DFT results

| compound | symmetry | system | theory | remark | result |
|---|---|---|---|---|---|
| MgZnO2 | Pmc21 | interstitial ruthenium, an ordered alloy | DD-RSH-CAM | a lower state may be missing; less sure for a partly filled d or f shell; a charge may not be stable; an unsure finite-size correction; the host's gap may be too wide; this method missed its lab check | charge-state transition level (5+/4+) referenced to the VBM 0.21 eV; charge-state transition level (5+/4+) under the CBM 5.52 eV |
| aluminum nitride (AlN) | - | arsenic incorporated on the nitrogen sublattice, net spin 2 μB at charge +2 and 1 μB at charge +1 | HSE06 | the spin is unsure | charge-state transition level (2+/+) referenced to the VBM 0.62 eV; charge-state transition level (2+/+) under the CBM 4.98 eV |
| zinc-blende GeSi | F-43m | potassium incorporated on the germanium sublattice | HSE06 | not converged with the cell's size; a charge may not be stable | charge-state transition level (+/0) referenced to the VBM 0.00 eV; donor ionization energy (+/0) 1.09 eV |
| boron nitride (BN) | F-43m | copper incorporated on the boron sublattice, net spin 2 μB at charge 0 and 1 μB at charge -1, in a metastable form at charge 0 | HSE06 | - | acceptor ionization energy (0/-) 1.86 eV; charge-state transition level (0/-) under the CBM 3.93 eV |
| zinc-blende boron phosphide | - | calcium incorporated on the boron sublattice | DD-RSH-CAM | this method missed its lab check | acceptor ionization energy (0/-) 1.42 eV; charge-state transition level (0/-) under the CBM 0.53 eV |
| P on S's site in free-standing monolayer WS2 (2H) under 2% biaxial tension | - | - | HSE06 | such values missed their lab check | acceptor ionization energy (0/-) 0.63 eV; charge-state transition level (0/-) under the CBM 1.24 eV; (0/-1) transition level referenced to vacuum -5.39 eV |
| LiNbO3-type lithium tantalate | - | vanadium incorporated on the tantalum sublattice | r²SCAN with HSE06 band edges | less sure for a partly filled d or f shell; the host's gap is unsure; this method missed its lab check | acceptor ionization energy (0/-) 3.32 eV; charge-state transition level (0/-) under the CBM 2.12 eV; charge-state transition level (-/2-) referenced to the VBM 3.72 eV; charge-state transition level (-/2-) under the CBM 1.72 eV; charge-state transition level (2-/3-) referenced to the VBM 4.69 eV; charge-state transition level (2-/3-) under the CBM 0.74 eV |
| cubic strontium titanate | Pm-3m | erbium incorporated on the strontium sublattice | r²SCAN with HSE06 band edges + a hydrogenic model with r²SCAN's band mass | the host's gap is unsure; this method missed its lab check; 4f levels left out | charge-state transition level (+/0) referenced to the VBM 3.33 eV; donor ionization energy (+/0) 0.00 eV |
| 4H-silicon carbide | - | pair made of silicon on the carbon site and magnesium incorporated on the silicon sublattice, on the quasi-cubic site of C and the quasi-cubic site of Si, net spin 2 μB at charge +2 and 1 μB at charge +1, in a metastable form at charge +1 | r2SCAN | one charge is never the lowest (negative U); it has rearranged away from the named sites; this method missed its lab check | charge-state transition level (2+/+) referenced to the VBM 1.65 eV; charge-state transition level (2+/+) under the CBM 0.96 eV |
| Pt interstitial inside the layer of free-standing monolayer 2H-MoTe2 | - | - | rev-vdW-DF2 | such values missed their lab check | charge-state transition level (2+/+) referenced to the VBM -0.48 eV; charge-state transition level (2+/+) under the CBM 1.59 eV; (+2/+1) transition level referenced to vacuum -5.56 eV; charge-state transition level (+/0) referenced to the VBM 0.13 eV; donor ionization energy (+/0) 0.98 eV; (+1/0) transition level referenced to vacuum -4.95 eV |
| monoclinic hafnium oxide | - | pair made of tantalum incorporated on the hafnium sublattice and scandium incorporated on the hafnium sublattice, in its lowest form at each charge | HSE06 | not checked against measurements | acceptor ionization energy (0/-) 4.80 eV; pressure coefficient of the (0/-1) transition level relative to the valence band maximum 16 meV/GPa; d[E_C − ε(0/-1)]/dP -16 meV/GPa |
| CuAu-type InGaAs2 | - | indium on the arsenic site, an ordered alloy, in its lowest form at each charge | HSE06 | the spin is unsure; not checked against measurements | charge-state transition level (2+/+) referenced to the VBM 0.06 eV; pressure coefficient of the (+2/+1) transition level relative to the valence band maximum -37 meV/GPa; d[E_C − ε(+2/+1)]/dP 141 meV/GPa |
| bixbyite In2O3 | Ia-3 | N on O's site, net spin 1 μB at charge 0 and 0 μB at charge -1 | HSE06 | - | acceptor ionization energy (0/-) 1.92 eV; charge-state transition level (0/-) under the CBM 0.68 eV |
| α-alumina | R-3c | silicon incorporated on the aluminum sublattice, net spin 1 μB at charge 0 and 0 μB at charge -1, in a metastable form at charge 0 | HSE06 | it has rearranged away from the named sites; one charge is never the lowest (negative U) | acceptor ionization energy (0/-) 5.70 eV; charge-state transition level (0/-) under the CBM 2.41 eV |
| rhombohedral YOF | R-3m | Sc on Y's site | DD-RSH-CAM | less sure for a partly filled d or f shell; the carriers may be the host's own; a charge may not be stable; the host's gap may be too wide | charge-state transition level (3+/2+) referenced to the VBM 1.64 eV; charge-state transition level (3+/2+) under the CBM 6.88 eV; charge-state transition level (0/2-) referenced to the VBM 7.51 eV; charge-state transition level (0/2-) under the CBM 1.01 eV |
| magnesium oxide (MgO) | - | mercury incorporated on the magnesium sublattice, net spin 1 μB at charge -1 and 0 μB at charge -2 | HSE06 | - | charge-state transition level (-/2-) referenced to the VBM 5.86 eV; charge-state transition level (-/2-) under the CBM 0.68 eV |